| formula | symmetry | case | theory | photon energy at which the absorption coefficient reaches 10 μm⁻¹ [eV] | 589 nm reflectivity [%] | refractive index n (λ = 589 nm) | k (589 nm) | refractive index n (λ = 193 nm) | k (193 nm) |
|---|---|---|---|---|---|---|---|---|---|
| Mg5CdO6 | P-6m2 | - | TASK | 6.490 | 5.670 | 1.625 | 0.000 | 1.740 | 0.146 |
| YRbO2 | R-3m | - | DFT (r2SCAN) | 4.843 | 9.509 | 1.885 | 0.096 | 2.065 | 0.593 |
| Pb6SiO8 | F-43m | on the lattice of Sn6SiO8 | MS1 | 3.151 | 19.62 | 2.590 | 0.000 | 1.505 | 1.520 |
| ordered Mg0.5Hg0.5F2 | No. 123 | - | HSE12s | 6.208 | 4.677 | 1.552 | 0.000 | 1.898 | 0.241 |
| Rb2TiF6 (rubidium hexafluorotitanate) | No. 225 | in the unit cell of Cs2TiF6 | DFT-PBEsol | 5.363 | 4.650 | 1.550 | 0.000 | 1.599 | 0.446 |
| Cu1 O6 Rb2 Sc3 | No. 12 | - | DFT (r2SCAN) | 4.144 | 12.94 | 2.124 | 0.000 | 2.022 | 1.202 |
| RbLi2OCl | P4/mmm | - | DFT-PBEsol | 3.885 | 9.712 | 1.905 | 0.006 | 1.946 | 0.754 |
| 3R-YCuO2 | - | - | hybrid DFT (HSE06) | 4.145 | 11.21 | 2.007 | 0.000 | 1.644 | 0.568 |